ZrOSCl6 (P21/c, no. 14) by r²SCAN+rVV10 shifted to the HSE06 gap -> threshold energy for direct absorption of 1 per micrometer 4.57 eV, theoretical absorption onset relative to the band gap 0.12 eV, threshold energy for direct absorption of 10 per micrometer 4.86 eV, direct optical absorption coefficient α at λ = 589 nm 0.00 per μm, ideal solar cell efficiency for a 0.5 μm thick absorber with direct absorption only 0.0 %
FeTi4(PO4)6 (P-1, no. 2) by r²SCAN+U shifted to the HSE06 gap -> threshold energy for direct absorption of 1 per micrometer 3.01 eV, theoretical absorption onset relative to the band gap 0.00 eV, threshold energy for direct absorption of 10 per micrometer 4.17 eV, direct optical absorption coefficient α at λ = 589 nm 0.00 per μm, ideal solar cell efficiency for a 0.5 μm thick absorber with direct absorption only 1.9 %
barium yttrium cobalt oxide Ba2YCoO5 (P21, no. 4) by r²SCAN+U shifted to the HSE06 gap -> threshold energy for direct absorption of 1 per micrometer 3.39 eV, theoretical absorption onset relative to the band gap 0.04 eV, threshold energy for direct absorption of 10 per micrometer 3.71 eV, direct optical absorption coefficient α at λ = 589 nm 0.00 per μm, ideal solar cell efficiency for a 0.5 μm thick absorber with direct absorption only 1.8 %
potassium tantalum fluoride K3TaF8 (P63mc, no. 186) by r²SCAN shifted to the HSE06 gap -> threshold energy for direct absorption of 1 per micrometer 6.41 eV, theoretical absorption onset relative to the band gap 0.52 eV, threshold energy for direct absorption of 10 per micrometer 8.75 eV, direct optical absorption coefficient α at λ = 589 nm 0.00 per μm, ideal solar cell efficiency for a 0.5 μm thick absorber with direct absorption only 0.0 %
tetragonal LaOF by r²SCAN shifted to the HSE06 gap -> threshold energy for direct absorption of 1 per micrometer 6.64 eV, theoretical absorption onset relative to the band gap 0.27 eV, threshold energy for direct absorption of 10 per micrometer 6.78 eV, direct optical absorption coefficient α at λ = 589 nm 0.00 per μm, ideal solar cell efficiency for a 0.5 μm thick absorber with direct absorption only 0.0 %
rubidium potassium sodium chloride Rb3K4NaCl8 (R-3m, no. 166) by r²SCAN+rVV10 shifted to the HSE06 gap -> threshold energy for direct absorption of 1 per micrometer 6.34 eV, theoretical absorption onset relative to the band gap 0.01 eV, threshold energy for direct absorption of 10 per micrometer 7.11 eV, direct optical absorption coefficient α at λ = 589 nm 0.00 per μm, ideal solar cell efficiency for a 0.5 μm thick absorber with direct absorption only 0.0 %
C11H17Br2N3Zn (P-1, no. 2) by r²SCAN+rVV10 shifted to the HSE06 gap -> threshold energy for direct absorption of 1 per micrometer 3.78 eV, theoretical absorption onset relative to the band gap 0.25 eV, threshold energy for direct absorption of 10 per micrometer 3.99 eV, direct optical absorption coefficient α at λ = 589 nm 0.00 per μm, ideal solar cell efficiency for a 0.5 μm thick absorber with direct absorption only 0.6 %
NH4Co(HCO2)Cl2 (C2/c, no. 15) by r²SCAN+U+rVV10 shifted to the HSE06 gap -> threshold energy for direct absorption of 1 per micrometer 4.57 eV, theoretical absorption onset relative to the band gap 0.09 eV, threshold energy for direct absorption of 10 per micrometer 5.53 eV, direct optical absorption coefficient α at λ = 589 nm 0.00 per μm, ideal solar cell efficiency for a 0.5 μm thick absorber with direct absorption only 0.0 %
Bi4Po2O9Br2 (P4mm, no. 99) by r²SCAN+rVV10 shifted to the HSE06 gap -> threshold energy for direct absorption of 1 per micrometer 3.60 eV, theoretical absorption onset relative to the band gap 0.85 eV, threshold energy for direct absorption of 10 per micrometer 4.21 eV, direct optical absorption coefficient α at λ = 589 nm 0.00 per μm, ideal solar cell efficiency for a 0.5 μm thick absorber with direct absorption only 1.2 %
yttrium magnesium fluoride Y2MgF8 (C2/m, no. 12) by r²SCAN shifted to the HSE06 gap -> threshold energy for direct absorption of 1 per micrometer 9.65 eV, theoretical absorption onset relative to the band gap 0.08 eV, threshold energy for direct absorption of 10 per micrometer 10.16 eV, direct optical absorption coefficient α at λ = 589 nm 0.00 per μm, ideal solar cell efficiency for a 0.5 μm thick absorber with direct absorption only 0.0 %
C6H5N3 (P21/m) by r²SCAN+rVV10 shifted to the HSE06 gap -> threshold energy for direct absorption of 1 per micrometer 4.13 eV, theoretical absorption onset relative to the band gap 0.22 eV, threshold energy for direct absorption of 10 per micrometer 4.21 eV, direct optical absorption coefficient α at λ = 589 nm 0.00 per μm, ideal solar cell efficiency for a 0.5 μm thick absorber with direct absorption only 0.0 %
Ba2(NO3)(OH)3 (P-62m, no. 189) by r²SCAN shifted to the HSE06 gap -> threshold energy for direct absorption of 1 per micrometer 5.01 eV, theoretical absorption onset relative to the band gap 0.44 eV, threshold energy for direct absorption of 10 per micrometer 6.81 eV, direct optical absorption coefficient α at λ = 589 nm 0.00 per μm, ideal solar cell efficiency for a 0.5 μm thick absorber with direct absorption only 0.0 %
C11H9N5OS (P-1, no. 2) by r²SCAN+rVV10 shifted to the HSE06 gap -> threshold energy for direct absorption of 1 per micrometer 4.29 eV, theoretical absorption onset relative to the band gap 0.00 eV, threshold energy for direct absorption of 10 per micrometer 4.38 eV, direct optical absorption coefficient α at λ = 589 nm 0.00 per μm, ideal solar cell efficiency for a 0.5 μm thick absorber with direct absorption only 0.0 %
bismuth scandium oxide BiScO3 (R3c, no. 161) by r²SCAN shifted to the HSE06 gap + spin-orbit coupling -> threshold energy for direct absorption of 1 per micrometer 3.89 eV, theoretical absorption onset relative to the band gap 0.07 eV, threshold energy for direct absorption of 10 per micrometer 4.00 eV, direct optical absorption coefficient α at λ = 589 nm 0.00 per μm, ideal solar cell efficiency for a 0.5 μm thick absorber with direct absorption only 0.1 %
strontium cerium plutonium oxide Sr2CePuO6 (P21/c, no. 14) by r²SCAN shifted to the HSE06 gap -> threshold energy for direct absorption of 1 per micrometer 3.25 eV, theoretical absorption onset relative to the band gap 0.20 eV, threshold energy for direct absorption of 10 per micrometer 3.42 eV, direct optical absorption coefficient α at λ = 589 nm 0.00 per μm, ideal solar cell efficiency for a 0.5 μm thick absorber with direct absorption only 2.8 %
K2CrF6 (P63mc) by r²SCAN+U shifted to the HSE06 gap -> threshold energy for direct absorption of 1 per micrometer 3.38 eV, theoretical absorption onset relative to the band gap 0.10 eV, threshold energy for direct absorption of 10 per micrometer 5.36 eV, direct optical absorption coefficient α at λ = 589 nm 0.00 per μm, ideal solar cell efficiency for a 0.5 μm thick absorber with direct absorption only 0.8 %